First-principles data

Within RPBE, diffusion of the interstitial N along the coincidence interface of tetragonal WSi2(110) with Ta-terminated WC-type TaN(0001) (matched at 4:9 surface cells, rotated by 0.2°, TaN strained by 3.1% and 2.3%) (remark: the same calculation in r2SCAN missed its lab check; an idealized interface) is found to have a barrier height for diffusive migration along [-111] of 2.26 eV, an Ea for in-plane migration perpendicular to [-111] of 2.40 eV, a lowest activation energy for migration along the boundary minus that in the bulk of 1.44 eV and a migration barrier in the easiest direction minus the bulk's, plus the segregation energy of -2.51 eV.
the reaction Ni(acac)2* → Ni(acac)* + acac* on Al-terminated Ni2Al3(10-11) (acac: acetylacetonate) was studied in rev-vdW-DF2 (remark: this method missed its lab check), where its transition-state energy relative to the adsorbed reactant equals 0.15 eV and its transition-state energy relative to the gas-phase reactant equals -5.36 eV.
Within DD-r2SCAN, a Ta interstitial defect in beta-silicon nitride (net spin 2 μB at charge +1 and 1 μB at charge 0) is found to have a ΔQ in the one-dimensional configuration coordinate diagram (+1/0) of 1.07 amu^½ Å and a largest atom displacement on changing charge state, +1/0 of 0.07 Å.
a rearranged form of bare C54-TiSi2(001), after adsorbing 11.5 I per nm² (1.57 nm² cell) was studied in r2SCAN+rVV10 (remark: a rebuilt layer, which a real surface needn't reach; from a provisional projection), where its mean ICOHP of the intact back bonds to Si, Ti before the modification (surface Si bonded to 1 I of the added atoms) equals -2.44 eV and its mean ICOHP of the intact back bonds to Si, Ti after the modification (surface Si bonded to 1 I of the added atoms) equals -2.50 eV.
Within DFT-PBEsol, Pd at the coincidence interface of Cu(111) with Al-terminated wurtzite AlN(0001) (one solute atom per 0.72 nm², matched at 13:9 surface cells, rotated by 13.9°, AlN strained by -2.2% and -2.2%) (remark: the same calculation in r2SCAN missed its lab check; an idealized interface, with no sites tried inside the AlN; the conductor would break within itself first; includes a transfer of charge that parted faces wouldn't have) is found to have a Rice-Wang strengthening energy per solute atom (positive = strengthening, negative = embrittling), solute remaining on the AlN surface of -0.57 eV.
An O atom (neighbours In at 2.03 Å (which has 5 O), In at 2.05 Å (5 O), In at 2.08 Å (5 O); 3.04 Å from the defect) at interstitial H (charge -1; as H on metal; nearest metals Zn at 1.7 Å, Zn at 1.9 Å, In at 2.3 Å, Zn at 2.5 Å and Zn at 3.1 Å) in amorphous In-Ga-Zn-O (In:Ga:Zn = 5:1:6) was studied in HSE06 ΔSCF on r2SCAN geometries (remark: not checked against measurements; a learned potential made the glass; usually not the lowest form at this charge; includes a lasting rearrangement of the glass; without the cell's charged background, about 0.2 eV higher per unit of positive charge), where its O 1s core-level shift (CLS) from the mean O binding energy in the pristine film equals -0.09 eV.
a single Hf adatom at a close-packed step of Nb(110) was studied in r2SCAN+rVV10 (remark: the slab's magnetism may be an artefact), where its adsorption energy difference between the foot of the step and the terrace (step minus terrace, negative if the step is favored) equals -1.279 eV.
the aqueous conversion of [Pt(C3H2O4)(OH)(H2O)]⁻ (square planar, singlet, ligand bound by 2 carboxyl O) to [Pt(C3H3O4)(OH)2(H2O)]⁻ (square planar, singlet, ligand bound by 1 carboxyl O, protonated at carboxyl O) (balanced by liquid water; ligand, in any protonation state: malonate) was studied in PBE0-D3(BJ)/SMD//B3LYP-D4 with no outer waters (remark: not checked against measurements), where its standard free energy change ΔG° at 25 °C equals 31.0 kJ mol⁻¹.
Within RPBE ΔSCF on r2SCAN+rVV10 geometries, an In atom (in C2H6In; bonded to 2 C, and to 2 O of the surface) of the adsorbed product of the step O-H* + InMe3 → O-InMe2* + CH4 on TiN(111) covered by 2/3 ML O + 1/3 ML OH, both on the N sites that continue the bulk lattice (coverage 1.08 per nm²) (remark: not checked against measurements; an idealized termination; the product may have lower forms) is found to have a work-function-corrected In 3d5/2 core-level shift relative to In bonded to 3 C in gaseous InMe3 (adsorbate-free surface Φ added) of -1.94 eV.
Within PBEsol on r2SCAN geometries, N substituting for Si at an intrinsic stacking fault (ISF) on (111) in silicon (Si) [Fd-3m] (charge 0, with its carrier, as in a heavily doped crystal) (remark: not checked against measurements) is found to have a segregation energy at the site closest to the fault plane (negative = bound) of -0.074 eV.
Within optB88-vdW//rev-vdW-DF2, the reaction Mo(N(CH3)2)4* → Mo(CH3NCH2)(N(CH3)2)3* + H* on Si-terminated tetragonal MoSi2(112) precovered with 19.4 Mo per nm² (1.65 nm² cell) (remark: the same calculation in rev-vdW-DF2 missed its lab check on clean surfaces' barriers) is found to have a transition-state energy relative to the adsorbed reactant of 0.35 eV and a transition-state energy relative to the gas-phase reactant of -4.84 eV.
the reaction Rh(C2H4)2(Cp)* → Rh(cyclo[CCHCHCHCH])(C2H4)2* + H* on Rh(100) was studied in RPBE//rev-vdW-DF2 (remark: an adsorbate's ring lies on the surface, and has nearly left its metal; the barrier may be far too high, as the path may not begin at the reactant's lowest pose), where its transition-state energy relative to the adsorbed reactant equals 0.64 eV.
H interstitial in a stack of amorphous Al2O3 between two TiN(001) electrodes with 5.2 more O per nm² (4.4 Å from the electrode's outer plane at interface 1, in the amorphous Al2O3, 8.6×10¹³ per cm²) was studied in DFT-r2SCAN (remark: one site in one model; includes another atom's leaving its site; only one void was searched; not checked against measurements), where its ΔEf at the gate-electrode Fermi level, H2 molecules as reference equals -0.82 eV.
Within ωB97M-V/SMD//B3LYP-D4 with no outer waters, the aqueous conversion of [Ta(C5H8NO4)(OH)4(H2O)] (octahedral, singlet, ligand bound by 1 carboxyl O, protonated at amine N) to [Ta(C5H7NO4)(OH)3] (octahedral, singlet, ligand bound by 1 amine N and 2 carboxyl O) (balanced by liquid water; ligand, in any protonation state: L-glutamate) (remark: not checked against measurements) is found to have a standard free energy change ΔG° at 25 °C of -28.9 kJ mol⁻¹.
Ni replacing La in A-type lanthana (net spin 2 μB at charge -1 and 1 μB at charge -2, in a metastable form at charge -2) was studied in r2SCAN + one-dimensional multiphonon theory with HSE06 coupling (remark: it has rearranged away from the named sites; one vibration describes it poorly; the carrier changes its orbital on the way; the host also self-traps holes; other routes probably dominate; such values missed their lab check badly, and real capture can be far faster), where its direct NMP hole capture cross section, 300 K, charge state -2 equals 1.9e-22 cm².
The Ta-H pair (Ta_Hf–H_i) in ordered Hf0.5Zr0.5O2 [Pc] (polar orthorhombic phase, Hf and Zr in alternate (001) planes, charge -1, spin 1/2, about C1 symmetry, nucleus: Ta with 1 H at 1.82 Å and 7 O at 2.01 to 2.75 Å, part of the defect and with the most spin) was studied in DD-PBE0 on HSE06 geometries (remark: transition-metal guests' couplings missed their lab check; the orbital term is left out, and may be large; the isotropic part lacks core polarization), where its ¹⁸¹Ta anisotropic hyperfine parameter b (A∥ = a + 2b) equals 53.1 MHz.
Within DD-RSH-CAM, a B interstitial defect in 3R-molybdenum disulphide [R3m] (remark: a lower state may be missing; a charge may not be stable; this method missed its lab check) is found to have a lower limit of the stable charge states of -2 e.
A surface Zn atom (bonded to 3 O, and to O of the adsorbate; 1.2 Å below the adsorbate-free surface's top heavy atom; one of 2 alike) beside intact adsorbed HCOOH on hydroxylated (0001) slab of wurtzite ZnO (bridging OH: 5.6 nm⁻²) (coverage 0.92 per nm²) was studied in PBEsol ΔSCF on r2SCAN+rVV10 geometries (remark: the slab has an unscreened polarization field; the slab's own field lowers the top's lines by roughly 0.2 eV against the substrate's; at best metastable, as a reacted form is lower; a bond of the surface opens), where its EB(Zn 2p3/2) − EB(substrate Zn 2p3/2) equals 0.20 eV.
Within DD-r2SCAN, substitutional Se in diamond (carbon) (net spin 1 μB at charge +1 and 0 μB at charge 0) is found to have a ΔQ in the one-dimensional configuration coordinate diagram (+1/0) of 1.14 amu^½ Å and a largest atom displacement on changing charge state, +1/0 of 0.11 Å.
An O atom (neighbours Zn at 2.12 Å (which has 4 O), In at 2.15 Å (5 O), In at 2.15 Å (6 O), In at 2.18 Å (5 O)) in amorphous In-Ga-Zn-O (In:Ga:Zn = 10:1:1) (defect-free, quenched sample 7, 1 eV broadening, energy scale calibrated to ZnO's measured peak) was studied in r2SCAN with half a core hole (remark: such values missed their lab check; a learned potential made the glass), where its E_onset (O K-edge, σ = 0.25 Mb) equals 531.52 eV, its O K-edge absorption centroid position in the 528–548 eV window equals 538.41 eV, its X-ray absorption peak energy Ep (O K edge, 1st of 3 peaks) equals 533.4 eV, its E_peak (O K-edge XAS, 2nd of 3 peaks) equals 538.1 eV and its O K-edge XANES peak position (peak 3 of 3) equals 546.0 eV.
Within r2SCAN with a full core hole, an O atom (neighbours Ga at 1.87 Å (which has 5 O), In at 2.13 Å (6 O), In at 2.20 Å (6 O), In at 2.31 Å (6 O)) in amorphous In-Ga mixed oxide with a molar In-to-Ga ratio of 1:1 (defect-free, quenched sample 7, 1 eV broadening, energy scale calibrated to ZnO's measured peak) (remark: not checked against measurements; a learned potential made the glass) is found to have an O K-edge absorption cross section at the 1st of 4 peaks of 1.37 Mb, an absolute height of the 2nd of 4 peaks in the oxygen K-edge absorption spectrum of 0.59 Mb, an O K-edge XANES peak cross-section (peak 3 of 4) of 0.64 Mb and a photoabsorption cross-section σ at O K-edge peak 4 of 4 of 0.69 Mb.
The Al-H pair (Al_Si–H_i) in zircon (ZrSiO4) (charge -1, spin 1/2, about C1 symmetry, nucleus: Al with 4 O at 1.71 to 1.78 Å, part of the defect, 3.86 Å from the atom with the most spin) was studied in DD-PBE0 on HSE06 geometries (remark: this charge is never the stable one; the isotropic part lacks core polarization), where its a_iso(²⁷Al) equals 3.36 MHz and its ²⁷Al anisotropic hyperfine constant b (A∥ = a + 2b) equals 0.49 MHz.
One triplet O2 molecule in amorphous Sc2O3 (at one cell's bottleneck, centred 1.57 Å from the nearest atom of the undisturbed glass, closest contact O to Sc 2.22 Å, at the transition state) was studied in r2SCAN+rVV10 (remark: a learned potential made the glass; bonds of the glass change; the search can miss sites where the gas takes an electron or reacts; for the intact gas, which may also react with the glass; what the saddle joins is unconfirmed; the gas is partly an ion, which semilocal DFT favours; some of the gas's spin passes to the glass; a lower path may be missing; the top is approximate, as no saddle converged), where its harmonic vibrational frequency of the guest's highest mode with the glass atoms frozen equals 1000 cm^-1, its harmonic wavenumber ν̃ of the 2nd highest guest mode in a rigid glass matrix equals 420 cm^-1, its harmonic wavenumber ν̃ of the 3rd highest guest mode in a rigid glass matrix equals 340 cm^-1, its 4th highest harmonic normal-mode frequency of the gas species with the glass network fixed equals 300 cm^-1 and its 5th highest harmonic normal-mode frequency of the gas species with the glass network fixed equals 250 cm^-1.
Within ωB97M-V/SMD//B3LYP-D4 with no outer waters, [Pt(C2H6NO)(OH)3(H2O)] in water (octahedral, singlet, ligand bound by 1 alcohol O and 1 amine N; ligand, in any protonation state: ethanolamine) is found to have an IAO partial charge of Pt of 1.68 e, an intrinsic atomic orbital charge on the ethanolamine ligand of -0.12 e, a mean IAO partial charge on the OH ligands of -0.58 e, an aqua ligand charge (IAO) of 0.20 e and a most positive H atomic charge (IAO) of 0.443 e.